First-principles data

formula  space group  case  method  remark  result
dititanium nitride (Ti2N)  P42/mnm  Ir diffusing by the vacancy mechanism, Ti-site substitutional–vacancy pair, vacancy also on the Ti site  RPBE on r²SCAN geometries  not checked against measurements; activation energies built on it missed their lab check  migration barrier (within the (001) plane) 2.17 eV; upper bound on the migration barrier (in all three dimensions) 2.20 eV; top of the highest hop in which the guest moves (above the lowest guest-vacancy pair) 2.00 eV
IrO2  P42/mnm  Os migration by the vacancy mechanism, on Ir's site, paired with a vacancy of Ir  r2SCAN  not checked against measurements; activation energies built on it missed their lab check  migration barrier (in all three dimensions) 5.20 eV; top of the highest hop in which the guest moves (above the lowest guest-vacancy pair) 5.20 eV